DFT results

1. In6NPAs4 in Pm, Si substituting for As (site 2 of 4), 1 in 8: r²SCAN+D3(BJ)+SOC substitution energy 1.7 eV
2. CaNi4Ga8 in C2/m, No. 12, Pt incorporated on the Ni sublattice, 1 out of 8: GGA-PBEsol substitution energy -0.4 eV
3. HfTi3Nb2N6 in P4/mmm, Na substituting for Hf, 1 in 4: MACE-MPA-0 (machine-learned potential) substitution energy 2.2 eV
4. TiMoC in R3m, Nb substituting for Mo (site 2 of 2), 1 in 8: MS-PBEl (remark: doubtful: it includes the strain energy of another functional's geometry) substitution energy -0.3 eV
5. Y2Pd2In in P4/mbm, Li substituting for Pd, 1 in 12: optPBE-vdW (remark: doubtful: it includes the strain energy of another functional's geometry) substitution energy 1.7 eV
6. ScHfPt4In2 in P-6m2, Ti substituting for Hf, 1 in 4: PET-OMat-S (machine-learned potential) substitution energy 0.9 eV
7. In3Ga2Al3As8 in Cm, No. 8, S incorporated on the As sublattice (site 4 of 8), 1 out of 24: HSE (remark: doubtful: it includes the strain energy of another functional's geometry) substitution energy 0.8 eV
8. MoSTe in P3m1, No. 156, Se incorporated on the S sublattice (site 1 of 3), 1 out of 12: optB88-vdW (remark: doubtful: it includes the strain energy of another functional's geometry) substitution energy 0.5 eV
9. ScBi2InO6 in R3, Pb substituting for Bi (site 2 of 2), 1 in 8: r²SCAN substitution energy 1.1 eV
10. LiCd2InTe4 in I-42m, No. 121, Mg incorporated on the In sublattice, 1 out of 4: r²SCAN substitution energy 0.0 eV
11. Al5P2As2Sb in Cm, No. 8, Ge incorporated on the P sublattice (site 1 of 2), 1 out of 10: r²SCAN substitution energy 2.2 eV
12. Cu4In3AlSe8 in P1, No. 1, Ge incorporated on the In sublattice (site 3 of 3), 1 out of 6: PBEsol+D3(BJ) (remark: doubtful: it includes the strain energy of another functional's geometry) substitution energy 1.2 eV
13. r-TiAl2, Ag incorporated on the Ti sublattice, 1 out of 8: GGA-PBEsol substitution energy 1.6 eV
14. Cu2HgSiSe2Te2 in C2, No. 5, Cl incorporated on the Se sublattice, 1 out of 8: r²SCAN+SOC (remark: doubtful: it includes the strain energy of another functional's geometry) substitution energy 0.4 eV
15. Ti3Ta2Al2C3 in R3m, No. 160, Sn incorporated on the Al sublattice (next to 6 Al, 3 Ta and 3 Ti), 1 out of 8: r²SCAN+SOC (remark: doubtful: it includes the strain energy of another functional's geometry) substitution energy 0.2 eV
16. HgSbAs in P3m1, Ga substituting for Sb, 1 in 9: r²SCAN substitution energy -0.3 eV